Simulation summary

r²SCAN gives a-SiO2/largely crystalline HfO2 with a mixed BeO_x–ThO_x layer (75% Be, 25% Th) (remark: a learned potential made the glass) a threshold voltage shift of -0.109 V, an added stack thickness Δt of 1.645 angstrom and a formation energy per cation from the crystalline oxide of 0.520 eV.